First-principles data

## HfZrCu6B (space group P4mm, tetragonal)
DFT (PBE) results
volume: 13.7 Å³ per atom

## ordered MgSn0.5Si0.5N2 (space group I-4, tetragonal), +1.5% [100] uniaxial strain
GW (G₀W₀@PBE) results
calculated smallest direct gap: 3.856 eV

## TiNI, sheet, +1% uniaxial strain along a shortest lattice vector
MS2 results
electron affinity: 5.37 eV

## BeLa2As2Te (space group P-6m2, hexagonal)
PW91 results
calculated band gap: 1.23 eV